Calculated properties

formula & symmetry & measured & method & remark & result \\
\hline
MgHg2Se3 & Imm2 & - & HSE06 hybrid DFT & - & computed direct gap E$_g$^dir 0.97 eV; computed band gap with SOC 0.87 eV \\
Al1 Ga1 Li2 Te4 & No. 82 & - & HSE06+D3 & - & computed direct gap E$_g$^dir 2.93 eV; computed band gap with SOC 2.15 eV; crystal density 4.61 g/cm3; energy relative to competing phases 1 meV per atom \\
Ca1 Se5 Si2 & No. 64 & - & HSE06 hybrid DFT & - & computed direct gap E$_g$^dir 2.81 eV \\
Cs1 O6 Ti2 Y1 & No. 123 & - & HSE06 hybrid DFT & - & computed direct gap E$_g$^dir 4.28 eV \\
Cs2Na2SnSi11As10P2 & P1 & - & HSE06 hybrid DFT & - & computed direct gap E$_g$^dir 1.88 eV \\
Sr3Lu(BO3)3 & P63 & - & HSE06 hybrid DFT & - & computed direct gap E$_g$^dir 5.51 eV; crystal density 4.94 g/cm3 \\
Ag2 Ra1 S4 Si1 & No. 121 & - & HSE06 hybrid DFT & - & computed direct gap E$_g$^dir 2.87 eV; computed band gap with SOC 2.06 eV; crystal density 5.19 g/cm3; energy relative to competing phases -35 meV per atom \\
S4 Si1 Zn2 & No. 82 & - & HSE06 hybrid DFT & - & computed direct gap E$_g$^dir 4.01 eV \\
ullmannite-type BiIrSe & - & - & r2SCAN meta-GGA & - & computed direct gap E$_g$^dir 1.23 eV \\
Ac2 Ag1 Li1 O4 & No. 123 & - & HSE06 hybrid DFT & - & computed direct gap E$_g$^dir 3.35 eV; computed band gap with SOC 2.07 eV \\
CaMgSeS & R3m & - & HSE06 hybrid DFT & - & computed direct gap E$_g$^dir 4.07 eV; computed band gap with SOC 3.35 eV \\
As1 S3 Sb1 & No. 14 & As1 S3 Sb1 (amorphous): optical gap 1.87 eV (film, 298 K, indirect allowed Tauc fit, after 532 nm laser illumination, optical transmission) & HSE06 hybrid DFT & - & computed direct gap E$_g$^dir 2.69 eV; computed band gap with SOC 2.44 eV \\
Ir1 P1 Sb1 & No. 61 & - & HSE06 hybrid DFT & - & computed direct gap E$_g$^dir 1.35 eV; computed band gap with SOC 1.30 eV \\
Al1 Lu1 Mg1 O4 & No. 62 & - & HSE06 hybrid DFT & - & computed direct gap E$_g$^dir 5.53 eV; crystal density 6.93 g/cm3; energy relative to competing phases 150 meV per atom \\
MgNiO3 & P-31c & - & HSE06 hybrid DFT & - & computed direct gap E$_g$^dir 2.74 eV \\
As1 Cu1 Ge1 S1 & No. 160 & - & HSE06 hybrid DFT & - & computed direct gap E$_g$^dir 0.34 eV; computed band gap with SOC 0.34 eV; crystal density 4.97 g/cm3; energy relative to competing phases -32 meV per atom \\
O3 Pd1 Sr1 & No. 61 & - & HSE06 hybrid DFT & - & computed direct gap E$_g$^dir 3.51 eV \\
Ge2 O6 Pb1 & No. 162 & - & HSE06 hybrid DFT & - & computed direct gap E$_g$^dir 1.74 eV; computed band gap with SOC 1.68 eV \\
Se3 Si1 V1 & No. 148 & - & r2SCAN+rVV10 & - & computed direct gap E$_g$^dir 0.46 eV \\
Cl1 Nd1 O3 Ti1 & No. 12 & - & HSE06 hybrid DFT & 4f levels left out & computed direct gap E$_g$^dir 5.07 eV \\
α-beryllium dichloride & - & density 1.9 g/cm³ (orthorhombic, 298 K) & HSE06+D3 & - & computed direct gap E$_g$^dir 8.11 eV; crystal density 2.04 g/cm3; energy relative to competing phases 13 meV per atom \\
BiSbSe2S2 & Cmc21 & - & HSE06 hybrid DFT & - & computed direct gap E$_g$^dir 1.46 eV \\
Al4 Ba6 Ir1 O15 Sc1 & No. 7 & - & HSE06 hybrid DFT & - & computed direct gap E$_g$^dir 3.13 eV; computed band gap with SOC 2.89 eV \\
Cd2 Hg2 Se3 Te1 & No. 115 & - & HSE06 hybrid DFT & - & computed direct gap E$_g$^dir 0.58 eV; computed band gap with SOC 0.39 eV \\